Calculated properties

Calculations on Os<sub>3</sub>Pa<sub>2</sub>Si in No. 166 with DFT-r2SCAN yield a unscreened plasma energy of free electrons of 3.06 eV, a least unscreened plasma energy over polarisations of 2.58 eV, a lowest plasmon of 17.57 eV, a sunlight absorbed by an opaque piece of 37 %, a daylight through a 10 nm film of 13 % and a width of hyperbolic range of 0.00 eV. With DFT-r2SCAN, we obtain for Mg2(AsO4)F in Cc a bulk modulus of 110 GPa. Calculations on Tl2HfSnTe4 in P2/m with DFT-HSE06 yield a calculated least direct gap of 0.29 eV, a calculated band gap with spin-orbit coupling of 0.26 eV and a calculated least direct gap with spin-orbit coupling of 0.26 eV. Calculations on GaZr<sub>6</sub>Te in No. 139 with DFT-r2SCAN yield a formation energy of -0.37 eV/atom. With DFT-r2SCAN, we obtain for Pd2AgZn9 in P4/mmm (remark: metallic, and in good metals electrons carry most of the heat) a bulk over shear modulus of 3.84, a longitudinal sound speed of 4.27 km/s, a transverse sound speed of 1.88 km/s, a mean sound speed of 2.12 km/s, a Debye temperature of 261 K and a minimum lattice thermal conductivity of 0.76 W/(m K). With DFT-r2SCAN, we obtain for Mg8Pt2Zn in Immm a states at Fermi level with spin-orbit coupling of 0.34 per eV per atom and a cohesive energy with spin-orbit coupling of 2.74 eV/atom. Calculations on NiLi<sub>2</sub>O<sub>3</sub> in No. 12 with r2SCAN+U yield an energy above hull of 0.0 meV/atom and a density of 4.24 g/cm³. With DFT-r2SCAN, we obtain for LaYMg2 in P4/mmm a field gradient Vzz (Mg) of 0.61 ×10²¹ V/m², a field gradient's asymmetry (Mg) of 0.75, a quadrupole coupling size (Mg) of 2.94 MHz and a highest NQR line (Mg) of 0.811 MHz. Calculations on Mn2Pd3Pt3 in Pmmm with DFT-r2SCAN yield an elastic constant (C11) of 252 GPa, an elastic constant (C12) of 169 GPa, an elastic constant (C13) of 153 GPa, an elastic constant (C22) of 255 GPa, an elastic constant (C23) of 161 GPa and an elastic constant (C33) of 244 GPa. Calculations on RbTlV2O6 in C2/c with DFT-r2SCAN yield a formation energy of -2.31 eV/atom. Calculations on IrRh<sub>5</sub>Hf<sub>2</sub> in No. 55 with DFT-r2SCAN yield a states at the Fermi level per eV per atom of its element (Hf 5d) of 0.53, a states at the Fermi level per eV per atom of its element (Rh 4d) of 0.66 and a states at the Fermi level per eV per atom of its element (Ir 5d) of 0.77. Calculations on Ga<sub>8</sub>Co<sub>2</sub>Mn in No. 65 with DFT-r2SCAN yield a volume of 16.2 Å³/atom. Calculations on Ru<sub>4</sub>Ti<sub>3</sub>Ge in No. 47 with DFT-r2SCAN yield a volume of 14.1 Å³/atom. Calculations on Ta<sub>2</sub>MgPb<sub>3</sub>O<sub>9</sub> in No. 164 with DFT-r2SCAN yield a quadrupole coupling size (Ta) of 139 MHz and a highest NQR line (Ta) of 29.7 MHz. With r2SCAN+rVV10, we obtain for C<sub>13</sub>H<sub>9</sub>F<sub>2</sub>NO in No. 2 an energy above hull of 257 meV/atom, a cohesive energy of 5.28 eV/atom and a density of 1.63 g/cm³. Calculations on YAgRb<sub>2</sub>F<sub>6</sub> in No. 14 with DFT-r2SCAN yield a mean Bader basin volume (Rb) of 26.1 Å³, a mean Bader basin volume (Ag) of 19.8 Å³, a mean Bader basin volume (Y) of 12.2 Å³ and a mean Bader basin volume (F) of 16.8 Å³.